polar Pca2₁ ZrO<sub>2</sub> containing Sr on 3.12% of cation sites together with compensating O-site vacancies on 1.56% of O sites ((001) layer strained biaxially by +1%, random alloy modelled by a single Zr<sub>31</sub>SrO<sub>63</sub> SQS, no domain walls, long axis as 1 and polarization direction as 3, fluorite taken as the nonpolar reference) was studied in DFT-LDA (remark: not checked against measurements), where its effective thin-film piezoelectric coefficient d<sub>33</sub>,f (substrate-clamped, along the surface normal) equals -5.79 pm/V. Within r2SCAN with a full core hole, an O atom (neighbours In at 2.07 Å (which has 5 O), In at 2.10 Å (6 O), In at 2.16 Å (6 O)) in amorphous 10:1:1 indium-gallium-zinc oxide (quenched structure 2, no defects, broadening of 1 eV, energy axis shifted so the ZnO peak matches experiment) (remark: such values missed their lab check; a learned potential made the glass) is found to have a rising-edge energy at 0.25 Mb in the O K-edge absorption spectrum of 531.19 eV, a center of mass of the O K-edge XAS spectrum between 528 and 548 eV of 537.91 eV, an energy of the 1st of 3 peaks in the oxygen K-edge X-ray absorption spectrum of 533.4 eV, an O K-edge NEXAFS peak energy (2nd peak out of 3) of 536.2 eV and a hν at O K-edge XAS peak 3 of 3 of 539.1 eV. Sc3MgRu2 (P4/mmm) was studied in r2SCAN + spin-orbit coupling + Boltzmann transport (remark: the same calculation in r2SCAN missed its lab check), where its ρ<sub>ph</sub> along the a axis at 373 K equals 17.1 uOhm cm, its c-axis phonon-limited resistivity at 373 K equals 14.0 uOhm cm and its average electrical resistivity over crystal directions at 373 K, phonon scattering only equals 15.9 uOhm cm. A substitutional Bi atom (BiGe) in diamond-cubic germanium (Fd-3m) (at the chemical-potential limit giving the lowest formation energy, Δμ(Bi) = 0 eV, Δμ(Ge) = 0 eV (elemental references)) was studied in r2SCAN with HSE06 band edges (remark: an unsure finite-size correction; not checked against measurements), where its E<sub>form</sub> at the VBM (q = +1) equals 0.89 eV, its E<sub>form</sub> at the VBM (q = -1) equals 2.82 eV and its formation energy (E<sub>F</sub> = E<sub>g</sub>/2) equals 1.27 eV. Within HSE06 on r2SCAN geometries, an O atom (bonded to 4 Zn; 2.64 Å from the defect) at an O vacancy (charge +2; the missing O was bonded to 4 Zn; nearest metals Zn at 2.1 Å, Zn at 2.3 Å, Zn at 2.3 Å, Zn at 2.4 Å and Zn at 2.9 Å) in amorphous GaZnO_x (Ga/Zn = 1/5) (remark: such values missed their lab check; a learned potential made the glass) is found to have a NQCC C_Q for ¹⁷O of 3.18 MHz. The O-Ge pair (O<sub>i</sub>–Ge<sub>Si</sub>) in alpha-quartz silica (P3<sub>2</sub>21) (charge -2, atom: Ge with 5 O at 1.79 to 1.86 Å, part of the defect) was studied in DFT (r2SCAN), where its ground-state Bader charge of Ge equals 2.54 e. A self-supporting film (orientation (100), thickness 3.08 nm) of Ir (iridium) (Fm-3m) (16-layer slab at 300 K, current in the [011] direction, from site projections within atomic spheres) was studied in DFT (r2SCAN), where its ballistic conductance projected onto layer 7 from the top, normalized to the total equals 6.3 % and its ballistic conductance projected onto layer 8 from the top, normalized to the total equals 6.2 %. [Cd(C<sub>4</sub>H<sub>4</sub>O<sub>6</sub>)(H<sub>2</sub>O)<sub>5</sub>] in aqueous solution (capped trigonal prismatic, singlet, ligand bound by 1 alcohol OH and 1 carboxyl O, protonated at alcohol O and coordinated alcohol O; ligand, in any protonation state: L-tartrate) was studied in ωB97M-V/SMD//B3LYP-D4 with 12 explicit outer waters, where its summed IAO partial charge of the outer waters equals 0.11 e. Within r2SCAN+rVV10//rev-vdW-DF2, the bond scission of adsorbed CHCHCO that gives CCHCO* and H* on ruthenium (0001) (remark: not checked against measurements) is found to have a ΔE<sub>rxn</sub> (species adsorbed separately) of -0.24 eV. Within rev-vdW-DF2, the reaction Ru(acac)2(CO)2(g) + 1/2 Si2H6(g) → RuSi(s) + 2 CH3CHO(g) + 2 C2H4(g) + 4 CO(g) + 1/2 H2(g) (acac: acetylacetonate) (remark: this method missed its lab check, putting depositions too far uphill) is found to have a reaction energy (electronic) of 4.96 eV, a Δ<sub>r</sub>G at 200 °C, p<sub>i</sub> = 1 bar for every gas of -0.72 eV, a Δ<sub>r</sub>G at 300 °C, p<sub>i</sub> = 1 bar for every gas of -1.81 eV and a Δ<sub>r</sub>G at 400 °C, p<sub>i</sub> = 1 bar for every gas of -2.88 eV. SiH<sub>3</sub>(NiPr<sub>2</sub>) adsorbed on silicon (100)-(2×1) with one OH and one H on every dimer, the OH groups lined up on the same side of the row (associative (non-dissociative) adsorption at 0.85 nm⁻²) was studied in HSE06-D3//r2SCAN+rVV10 (remark: not checked against measurements), where its E<sub>slab</sub>+ads − E<sub>slab</sub> − E<sub>ads</sub>,free equals -0.72 eV. Ru in an interstitial position (Ru<sub>i</sub>) in 4H-silicon carbide (P6<sub>3</sub>mc) (4H polytype, charge +2, atom: Si with 4 C at 1.77 to 2.01 Å and 1 Ru at 2.16 Å, 2.2 Å from the defect) was studied in PBEsol ΔSCF on r2SCAN geometries (remark: such values missed their lab check; the frozen core may make Si's shifts 10 to 20% too large), where its Si 2p binding energy shift with respect to the corresponding site in the pristine bulk equals 1.31 eV and its ΔE<sub>B</sub>(Si 2p) relative to the perfect-crystal Si site average equals 1.33 eV. Sc replacing Al at the coincidence heterointerface of Al<sub>3</sub>Sc(111) and the Ta-terminated (0001) face of WC-prototype TaN (interface supercell with 1:4 surface cells, twist 0°, TaN strain components -1.6% and -1.6%, 1 antisite atom per 0.87 nm²) was studied in RPBE (remark: not checked against measurements; an idealized interface, with no sites tried inside the TaN), where its energy change on moving the solute from a substitutional site in bulk Al<sub>3</sub>Sc to the most stable segregation site equals 0.16 eV. Within LAK + Boltzmann transport with a constant mean free path, Ca<sub>3</sub>Ni<sub>4</sub>Ga<sub>4</sub> (I-43m) (r2SCAN-relaxed structure) (remark: the same calculation in r2SCAN missed its lab check) is found to have an ordinary Hall coefficient for ω<sub>cτ</sub> ≪ 1 at 295 K (R<sub>H</sub> < 0 for electrons) of -3.28 ×10⁻¹⁰ m³/C. Within PBE0-D3(BJ)//ωB97X-D3(BJ), the gas-phase ligand exchange MoF6 + SiH2Cl2 → MoHF5 + SiHCl2F (remark: not checked against measurements) is found to have a ΔH‡ (298 K, singlet path, vs. separated reactants) of 79.5 kJ/mol. Within B2GP-PLYP-D3(BJ)//ωB97X-D3(BJ), gaseous RuCp (name: (cyclopentadienyl)ruthenium) (remark: not checked against measurements; a ground state's spin is unsure) is found to have an AEA of 0.39 eV and an anion vertical electron detachment energy (VEDE) of 0.88 eV.